According to HSE, ScTmS3 (space group R3c, no. 161) (remark: 4f levels left out) has a computed Eg of 2.98 eV.

According to r²SCAN, CaSi2Sb (space group P-1, no. 2) has a computed Eg of 0.00 eV.

According to r2SCAN+rVV10, InGa3Sb4 (space group P-43m) (remark: without spin-orbit coupling) has a computed Eg of 0.19 eV. As measured, Ga0.75In0.25Sb (alloy, F-43m) has a band gap of 0.5 eV (polycrystal, 300 K, electrical and optical).

At the HSE level, CuK2CsGe4 (space group Pnma, no. 62) shows a computed Eg of 0.81 eV.

According to r2SCAN+U, Re2Ni2Cu3O12 (space group Pn-3, no. 201) has a computed Eg of 1.02 eV.

At the HSE level, LiK2Sb3O9 (space group C2/c, no. 15) shows a computed Eg of 3.24 eV.

At the r²SCAN level, Sr4HfZrO8 (space group Cmmm) shows a computed Eg of 4.00 eV.

According to HSE, WBO4 (space group I41/amd, no. 141) has a computed Eg of 1.89 eV.

According to r²SCAN, LiLuO2 (space group R-3m) has a computed Eg of 4.71 eV.

At the HSE level, ordered K0.5Li1.5TiF6 (space group P312, no. 149) shows a computed Eg of 6.33 eV.

At the r²SCAN level, Fe8WTaSc2 (space group P3m1, no. 156) shows a computed Eg of 0.00 eV.

At the r2SCAN+U level, InNiLa2O6 (space group P63/mcm, no. 193) shows a computed Eg of 0.00 eV.

According to HSE, VFe2O5 (space group Cc, no. 9) has a computed Eg of 2.60 eV.

At the HSE level, chalcopyrite InAuTe2 (remark: without spin-orbit coupling) shows a computed Eg of 0.05 eV.

According to r2SCAN+rVV10, WHgI6 (space group P-1, no. 2) has a computed Eg of 1.24 eV.

According to HSE, YAlCO (space group P63mc) has a computed Eg of 2.20 eV.